Calculations on O_i in Rh (rhodium) (No. 225) (supercell with 108 lattice sites) with r2SCAN (remark: not checked against measurements) yield a site preference energy (by which it's more stable than O off-centre on a vacant Rh site, with any replaced atom going to the bulk) of 0.26 eV.

With r2SCAN, we obtain for F off-centre on a vacant Mo site in Mo (Im-3m) (108-site supercell) (remark: not checked against measurements) a site preference energy (by which it's more stable than interstitial F, with any replaced atom going to the bulk) of 0.39 eV.

With r2SCAN, we obtain for interstitial O in Cu (Fm-3m) (108-site supercell) (remark: not checked against measurements) a site preference energy (by which it's more stable than O off-centre on a vacant Cu site, with any replaced atom going to the bulk) of 0.25 eV.

Calculations on B_i in Al (aluminum) (No. 225) (supercell with 108 lattice sites) with r2SCAN (remark: not checked against measurements) yield a site preference energy (by which it's more stable than B off-centre on a vacant Al site, with any replaced atom going to the bulk) of 0.66 eV.

With r2SCAN, we obtain for C_i in Ru (ruthenium) (No. 194) (supercell with 96 lattice sites) (remark: not checked against measurements) a site preference energy (by which it's more stable than C off-centre on a vacant Ru site, with any replaced atom going to the bulk) of 1.87 eV.

Calculations on C_i in Ir (iridium) (No. 225) (supercell with 108 lattice sites) with r2SCAN (remark: not checked against measurements) yield a site preference energy (by which it's more stable than C off-centre on a vacant Ir site, with any replaced atom going to the bulk) of 0.56 eV.